PET-OMAD-S (machine-learned potential) run on NaBaP [F-43m, no. 216] finished: lowest optical phonon at the zone centre (negative if imaginary) = 137.1 cm⁻¹